Crystal	Space group	System	Functional	Remark	Result
beta-strontium orthosilicate	P2₁/c	Ba_{Sr} center (8-fold site), 1/8 substitution	DFT (r2SCAN)	-	calculated largest Eg near the Fermi energy 5.303 eV; calculated gap between the highest occupied and lowest unoccupied levels 5.303 eV
Pd₃S (100) surface	Cmcm	7.3 Å thick layer	v2-sregTM	-	work function Φ 4.22 eV
D0a MoNi₃ (001) surface	-	13.2 Å thick layer	OFR2	-	calculated electronic band gap 0.00 eV
Mg3TiRh4	P4/mmm	Fe substituting for Rh, 1 in 16	DFT (r2SCAN)	-	electronic DOS in a window of about ±0.4 eV centered on the Fermi energy 0.380 states/eV per atom; spin polarisation of the electronic states near the Fermi level -13.50 %; total spin moment ms of the cell 2.733 Bohr magnetons; highest spin moment of any atom 2.889 Bohr magnetons
Ag3NO3Se	R3c	Ge substituting for Se, 1 in 4	DFT (PBEsol)	doubtful	total spin moment ms of the cell 0.194 Bohr magnetons; highest spin moment of any atom 0.047 Bohr magnetons
NiCu (001) surface	C2/m	11.5 Å thick layer	DFT-LDA	-	electronic DOS in a window of about ±0.2 eV centered on the Fermi energy 1.197 states/eV per atom; spin polarisation of the electronic states near the Fermi level -28.49 %; highest spin moment of any atom 0.219 Bohr magnetons
HfZrNb₂N₄	C2/m	-	hybrid DFT (HSE06)	-	electronic DOS in a window of about ±0.4 eV centered on the Fermi energy 0.199 states/eV per atom
ScPd₅As	P4/mmm	-	r2SCAN-L	-	electronic DOS in a window of about ±0.4 eV centered on the Fermi energy 0.260 states/eV per atom
Mg₂CuAs₂O₈	P-1	-	r2SCAN+D3(BJ)-ATM	doubtful	effective mass of electrons 7.09 mₑ
Ti₆AuGa₅ (001) surface	Immm	11.8 Å thick layer	hybrid DFT (HSE06)	doubtful: it includes the strain energy of another functional's geometry	surface energy σ 1.74 J/m2
SrScSb	P4/nmm	-	WC	doubtful: it includes the strain energy of another functional's geometry	ΔEf -0.87 eV/atom
Zr₃PtPd₂Al₃ (10-10) surface	P-62m	6.0 Å thick layer	r2SCAN+SOC	-	calculated electronic band gap 0.00 eV
BaOs₄Sb₁₂	Im-3	Sb_{Os}⁰ center, pure-element reservoirs, 34-atom supercell	hybrid DFT (HSE06)	doubtful: it includes the strain energy of another functional's geometry	energy of formation 0.48 eV
Sc₄C₂SSe (11-20) surface	P-6m2	6.9 Å thick layer	DFT-LDA	-	ionisation energy 4.45 eV
RbFeS₂O₈	P-3	N_{O} center (4-fold site), 1/24 substitution	OFR2	not the ground state	total spin moment ms of the cell 16 Bohr magnetons; highest spin moment of any atom 4.038 Bohr magnetons
CaLaCuGa	-	(110)-oriented film, around 10 angstroms thick, outermost calcium swapped out for barium	DFT (r2SCAN)	-	calculated electronic band gap 0.00 eV
Mg₂NiBr₆	C2/m	atomically thin sheet, number of layers: 2	HSE03	-	ionisation energy 7.60 eV
YScTa₂O₈	C2	-	DFT (r2SCAN)	-	V/N 11.7 Å³/atom
Cd₃S₂Se (10-10) surface	P6₃mc	10.9 Å thick layer	hybrid DFT (HSE06)	-	conduction band minimum below the vacuum level 4.12 eV
Y₂SiSe (11-20) surface	R-3m	8.1 Å thick layer	DFT (r2SCAN)	-	work function Φ 3.73 eV
Mo₃VS₆Se₂	Imm2	Te_{Se} center, 1/4 substitution	HSE06+D3(BJ)	-	substitution energy E_sub 0.72 eV
Cr₃FeCo₄	Fmm2	-	DFT (PBEsol)	-	V/N 10.3 Å³/atom
LaNi₂In (11-20) surface	R-3m	8.8 Å thick layer	MS-PBEl	-	electronic DOS in a window of about ±0.2 eV centered on the Fermi energy 0.742 states/eV per atom
Ga₆P₄SbAs	C222	-	evGW0@r2SCAN	-	calculated largest Eg near the Fermi energy 1.517 eV; calculated gap between the highest occupied and lowest unoccupied levels 1.517 eV